Simulation summary

revPBE predicts that a neutral O vacancy defect (site 4 of 6) in CdZn2O3 (space group P3m1, No. 156) (vs. pure elements, 36 atoms/cell) (remark: doubtful: it includes the strain energy of another functional's geometry) has an energy of formation of 3.13 eV. HSE06@PBE gives a (10-10)-oriented film of ZnS (roughly 10 Å in thickness, outermost S sites occupied by O) an EA of 3.80 eV. GGA-PBEsol predicts that a neutral Al-on-As antisite in Al2PAs (space group P-4m2) (32-atom cell) has an avg. 1NN radial relaxation around the defect (+ outward, − inward) of 0.093 Å and a largest atomic shift in the host crystal of 0.178 Å. GGA-PBEsol predicts that the (001) face of CoCu2 (space group I4/mmm, No. 139) (16.5-Å-thick slab) has a density of states N(E) averaged over approximately EF ± 0.2 eV of 0.865 states/eV per atom, a spin polarisation near the Fermi level of -61.71 % and a maximum local spin moment of 1.620 μ_B. LDA predicts that WMoPt3Al7 (space group P312) has a density of states N(E) averaged over approximately EF ± 0.4 eV of 0.440 states/eV per atom. GGA-PBE gives the (001) face of GeSi2 (space group C2/m, No. 12) (13.5 Å film with H-terminated surfaces) an EA of 3.74 eV. WC gives the (10-10) face of TlBiTe2 (space group R-3m, No. 166) (7.9-Å-thick slab) (remark: doubtful: it includes the strain energy of another functional's geometry) a surface energy of 0.36 J m-2. GGA-PBE predicts that VWCN (space group R3m, No. 160) has a density of states N(E) averaged over approximately EF ± 0.2 eV of 0.442 states/eV per atom and an avg. Fermi velocity vF of 4.583 10⁵ m/s. LDA predicts that TiWGe2Si2 (space group F222) (remark: doubtful: it includes the strain energy of another functional's geometry) has an E_f of -0.33 eV atom⁻¹. PBE+D3(BJ) predicts that Cl on the Se site in VSe2 (space group P-3m1, No. 164) (biaxial ε∥ = +1.5% on (0001), doping level 1/16) has a substitution energy of -0.78 eV. r²SCAN predicts that the (100) face of WGeSi (space group I4mm, No. 107) (9.9-Å-thick slab) has an electron work function of 4.90 eV. RPBE+D3 predicts that In2AlAs3 (space group I-4m2, No. 119) has a computed bandgap energy of 0.19 eV.